Within r²SCAN, AuCu3-type GdSn3 (remark: not the ground state) is found to have a density of states N(E) averaged over approximately EF ± 0.2 eV of 0.567 states/eV per atom, a ⟨vF⟩ of 7.125 10⁵ m/s, a modulus of rigidity (Hill average) of 16.86 GPa, a Young's modulus (Voigt–Reuss–Hill average) of 46.42 GPa, an elastic stiffness c11 of 72.53 GPa and an elastic stiffness c12 of 57.95 GPa. ScPtNiCu (space group Pmmm, No. 47) was studied in PET-OMat-S (machine-learned potential), where its lowest optical phonon frequency at Γ (imaginary shown as negative) equals 142.8 cm-1. C9H3Br2NO2S (space group C2/c) was studied in HSE12, where its computed direct gap Eg,dir equals 4.079 eV. Pt7Ge (space group Fm-3m) (+2% uniaxial strain along [110], other dimensions held) was studied in r²SCAN, where its avg. NN distance rNN equals 2.786 Å, its d_min(Ge–first shell) equals 2.786 Å and its maximum distance from Ge to its first-shell neighbors equals 2.842 Å. Within RPA@r2SCAN, NbCoCu4 (space group F-43m, No. 216) (remark: doubtful: it includes the strain energy of another functional's geometry) is found to have a heat of formation of 0.10 eV atom⁻¹. Within r²SCAN, Ir5Pd (space group P4/mmm, No. 123) is found to have a density of states N(E) averaged over approximately EF ± 0.2 eV of 1.020 states/eV per atom, a modulus of rigidity (Hill average) of 186.0 GPa, a Young's modulus (Voigt–Reuss–Hill average) of 470.2 GPa, an elastic stiffness c11 of 620.3 GPa, an elastic stiffness c12 of 174.1 GPa and an elastic stiffness c13 of 226.1 GPa. Within GGA-PBEsol, Y2Cu4Bi5 (space group I4/mmm, No. 139) is found to have a lowest optical phonon frequency at Γ (imaginary shown as negative) of -48.29 cm-1. Hg7S6Te (space group R-3m, No. 166) was studied in MS-PBEl, where its density of states N(E) averaged over approximately EF ± 0.4 eV equals 0.389 states/eV per atom.